First-principles data

formula & space group & system & theory & remark & result \\
\hline
AgCuHgPbSe$_4$ & I-4 & - & DFT-PBEsol & - & V/N 26.4 Å3/atom \\
Mg$_4$HgSe$_2$Te$_3$ & Imm2 & - & MACE-MPA-0 (machine-learned potential) & without LO-TO splitting & highest Γ-point phonon frequency 274 1/cm \\
NiSiO$_3$ (nickel metasilicate) & R3c & - & DFT-PBEsol & - & lowest optical phonon frequency at Γ (imaginary shown as negative) 226.3 1/cm \\
RbK2NaBr4 & P2/m & +3% biaxial strain in the (001) plane, other dimensions held & DFT-PBEsol & without LO-TO splitting & highest Γ-point phonon frequency 134 1/cm \\